NbOI2 in C2
functional: r2SCAN+rVV10
computed minimum direct band gap with spin-orbit coupling: 1.04 eV

SrTa2O6 in P4/mmm
functional: r²SCAN
computed minimum direct band gap with spin-orbit coupling: 3.14 eV
measured: SrTa2O6 (orthorhombic, Pnma): band gap 4.4 eV

Li2O6TeZr in R3
functional: r²SCAN
computed minimum direct band gap with spin-orbit coupling: 4.09 eV

HfO5Y2 in Cmcm
functional: r²SCAN
computed minimum direct band gap with spin-orbit coupling: 4.87 eV

AgCu2S4Ta in P-42m
functional: r²SCAN
computed minimum direct band gap with spin-orbit coupling: 2.47 eV

uranyl metaborate in C2/c
functional: r2SCAN+rVV10
computed minimum direct band gap with spin-orbit coupling: 2.40 eV

Ca3F2Sn in Cmcm
functional: r²SCAN
computed minimum direct band gap with spin-orbit coupling: 1.21 eV

CdMg2Te3 in Cc
functional: r2SCAN+rVV10
computed minimum direct band gap with spin-orbit coupling: 2.14 eV

MoSe2Te4W2 in P3m1
functional: r2SCAN+rVV10
computed minimum direct band gap with spin-orbit coupling: 0.25 eV

bismoclite (bismuthyl chloride)
functional: r2SCAN+rVV10
computed minimum direct band gap with spin-orbit coupling: 3.07 eV
measured: smallest direct gap 3.5 eV (298 K, optical absorption)

dilead trioxide in R-3
functional: r2SCAN+rVV10
computed minimum direct band gap with spin-orbit coupling: 1.99 eV

HfO6Ti2 in C2/m
functional: r²SCAN
computed minimum direct band gap with spin-orbit coupling: 3.63 eV

BiScSe3 in R3m
functional: r2SCAN+rVV10
computed minimum direct band gap with spin-orbit coupling: 0.54 eV

SnClF in Pnma
functional: r2SCAN+rVV10
computed minimum direct band gap with spin-orbit coupling: 3.59 eV

Ca5Te4S in Immm
functional: r2SCAN+rVV10
computed minimum direct band gap with spin-orbit coupling: 1.85 eV

I2S2Zr in C2/m
functional: r2SCAN+rVV10
computed minimum direct band gap with spin-orbit coupling: 1.48 eV